Calculated properties

r2SCAN run on Sr6Lu2Al4O15 in C2 finished: average Bader volume per Sr atom = 16.7 Å3, average Bader volume per Lu atom = 11.5 Å3, average Bader volume per Al atom = 3.6 Å3, average Bader volume per O atom = 16.2 Å3
r²SCAN+rVV10 run on C₇H₆BNO₂ in P2₁/c finished: average Bader volume per C atom = 10.6 Å3, average Bader volume per H atom = 4.6 Å3, average Bader volume per B atom = 2.0 Å3, average Bader volume per O atom = 18.5 Å3, average Bader volume per N atom = 21.0 Å3
r2SCAN run on La2WMoC3 in Cm finished: average Bader volume per La atom = 20.9 Å3, average Bader volume per W atom = 17.0 Å3, average Bader volume per Mo atom = 16.4 Å3, average Bader volume per C atom = 13.5 Å3
r2SCAN run on Ba₂Ag₂Al₃ in C2/m finished: average Bader volume per Ba atom = 31.9 Å3, average Bader volume per Ag atom = 32.9 Å3, average Bader volume per Al atom = 24.2 Å3